Compound & System & Method & Energy of the optimised anion relative to the vertically formed anion [eV] \\
\hline
gaseous RhF2(OH) & name: difluoro(hydroxo)rhodium & ωB97M-V//ωB97X-D3(BJ) & -0.59 \\